Simulation summary

Crystal, Symmetry, Functional, Calculated E_gap [eV]
NpCoC2, "P4/nmm, #129", r²SCAN, 0.0
Os8Ga4Sn3Ge6, C2/c, HSE06, 0.9
Sc2NS, "R-3m, #166", r²SCAN, 0.0
K4Tl8La4SeS11, Pm, DD-RSH-CAM with spin-orbit coupling, 2.5
Mg2HgZnSe4, "I-42m, #121", HSE06, 2.1
Mn3NbO8, "P1, #1", HSE06, 2.2
Pb4S7, "C2, #5", HSE06, 1.6
Sc4TaNb3O16, Pmm2, DD-RSH-CAM with spin-orbit coupling, 5.1
GeSbTe3, "R3m, #160", r2SCAN+D4, 0.0
CaY6SbS7, "F-43m, #216", r²SCAN, 0.0
YZr2Co3Sb2Te, "P3m1, #156", HSE06, 1.5
K3BiTe3, "P213, #198", r²SCAN, 1.8
In4S3, Pnnm, r²SCAN, 1.1
Sr2Hf3O8, "C2/m, #12", DD-RSH-CAM with spin-orbit coupling, 7.6
Li6MgHf4Ir4Sn5, "I-4, #82", r²SCAN, 0.4
ZnThN2, "P4/mmm, #123", HSE06, 0.0